(11-20) Y3In2N5 surface in No. 166, 5.2 Å thick layer; PET-OMat-S (machine-learned potential); surface energy per unit area: 1.94 J/m²
(110) B1 ZnO surface, 7.7 Å thick layer; rigid-ion Morse (force field); surface energy per unit area: 1.95 J/m²
LaRhSi3 in No. 107, neutral Rh on the Si site (5-fold site), 25 atoms/cell; r2SCAN meta-GGA; mean outward relaxation of the nearest neighbours around the defect: 0.058 Å; largest displacement of a host atom: 0.082 Å
Si7Ge in R3; r2SCAN meta-GGA; electronic density of states near the Fermi level (within about 0.4 eV): 0.080 states/eV per atom; mixing enthalpy (reference states: Si and Ge, both in space group Ia-3): 6.155 meV/atom
WMoO4 in Cm, sheet, 1 layer; DFT (PBE); IP: 6.56 eV
lonsdaleite (C) in No. 194, (10-11) facet, 4.8 Å slab, dangling bonds saturated with H; PBE0@PBE; theoretical band-gap energy: 4.56 eV [observed: bulk C (diamond, Fd-3m): band gap = 5.33 eV (298 K)]
wurtzite AlSb in P63mc, (10-10) surface, 11.3 Å film; DFT (PBEsol); electron affinity χ: 3.91 eV [observed: AlSb (zincblende, F-43m): electron affinity = 3.65 eV]
(11-20) InGaS3 surface in No. 161, 12.7 Å thick layer; PBEsol+D3 (remark: doubtful: it includes the strain energy of another functional's geometry); surface energy per unit area: 0.74 J/m²
Mo6C5 in C2/m, (110) surface, 8.8 Å film; DFT (PBEsol); E_vac − E_F: 4.13 eV
AgNaBr2 in No. 166; PW91; theoretical largest energy gap near the Fermi level: 2.383 eV; theoretical occupied-unoccupied gap: 2.383 eV
WReO6 in No. 51, substitutional Cl on the O site (site 5 of 5), 1/24 substitution; DFT (PBEsol) (remark: doubtful); electronic density of states near the Fermi level (within about 0.4 eV): 0.158 states/eV per atom
GeSi3 in P3; revPBE; theoretical largest energy gap near the Fermi level: 0.471 eV; theoretical occupied-unoccupied gap: 0.471 eV
Cd4SSe3 in P3m1, neutral S interstitial, 32-atom cell; DFT (PBEsol); theoretical largest energy gap near the Fermi level: 0.448 eV; theoretical occupied-unoccupied gap: 0.448 eV
rock-salt BaS in Fm-3m, (110) surface, 8.9 Å film; DFT (PBE); theoretical minimum vertical band gap: 2.342 eV [observed: bulk BaS (NaCl type, Fm-3m): smallest direct gap = 3.94 eV (single crystal, 2 K, direct gap at X point)]
(110) GaTaO4 surface in No. 141, 9.1 Å thick layer; DFT (PBEsol); ⟨d_NN⟩: 1.866 Å; vertical distance between the film's topmost and bottommost nuclei: 8.798 Å; shortest interatomic distance: 1.798 Å
wurtzite AlP in No. 186, substitutional Ge on the P site, 1/18 substitution; DFT-LDA (remark: doubtful: it includes the strain energy of another functional's geometry); substitution energy E_sub: 2.39 eV
AuSn in No. 63, neutral Au on the Sn site, Sn-rich chemical potentials, 32 atoms per supercell, biaxial ε_∥ = -1.5% in (11-20); PET-OMat-S (machine-learned potential); defect formation enthalpy ΔH_f: 0.72 eV
(11-20) LiGaTe2 surface in No. 160, 15.4 Å thick layer; r2SCAN meta-GGA; IP: 5.37 eV
TaNbC2 in R-3m, neutral Ta-on-Nb antisite, 28-atom cell; r2SCAN meta-GGA; electronic density of states near the Fermi level (within about 0.4 eV): 0.315 states/eV per atom
(110) Cr3Si surface in No. 225, 8.0 Å thick layer; DFT (PBE) (remark: doubtful); E_vac − E_F: 4.44 eV [observed: Cr3Si (phase not stated): work function = 3.23 eV (1400 K, thermionic emission)]
(100) LaIrNiAs2 surface in No. 129, 6.5 Å thick layer; DFT (PBE); surface energy per unit area: 1.01 J/m²
LaAlO3 in No. 74, substitutional Zn on the Al site, 1/8 substitution; PBE+D3(BJ) (remark: doubtful: a missing or small moment may come from starting with too little spin, or none); total magnetization of the cell: 0.000 μ_B; largest local magnetic moment (spin contribution): 0.000 μ_B
ordered Mg0.75Cd0.25, slab cut parallel to the (111) plane, thickness ~13 Å, Li replacing the outermost Cd atoms; DFT (PBEsol); ⟨d_NN⟩: 3.102 Å; z_max − z_min of the atomic positions: 10.43 Å; shortest interatomic distance between a substituted site and the remainder of the film: 3.115 Å
TiTaSi4 in No. 38, neutral Ti vacancy defect, 30 atoms/cell; DFT (PBEsol); mean outward relaxation of the nearest neighbours around the defect: -0.106 Å; largest displacement of a host atom: 0.182 Å
SrF2, (110) film, about 8 Å thick, with Pb for the outermost Sr; DFT (PBE); IP: 6.12 eV
HgTiN2 in P3m1, (11-20) surface, 6.9 Å film; HSE06 hybrid DFT; theoretical band-gap energy: 2.40 eV
Nb4C3N in No. 221; r2SCAN meta-GGA; theoretical band-gap energy: 0.00 eV
Cd2SeTe in R3m, As substituting for Te, 1 in 7; optB88-vdW (remark: doubtful); substitution energy E_sub: 1.30 eV
Nb2AsP in Pmm2, (100) surface, 5.1 Å film; DFT (PBEsol); E_vac − E_F: 4.55 eV
CuAl3 in P-3m1, Cd substituting for Al (next to 9 Al and 3 Cu), 1 in 27; DFT (PBEsol); lattice parameter a: 2.805 Å; cell length c: 8.763 Å; mean dopant-site bond length (CN = 12): 2.824 Å; lattice volume change on a per-atom basis: 1.108 %
AlBP2 in No. 160; DFT (PBE); highest phonon frequency at q = 0 for the cell used in the calculation: 696.2 cm⁻¹
ZnAl2S4 in Fd-3m; DFT-LDA; ΔE_f: -1.22 eV per atom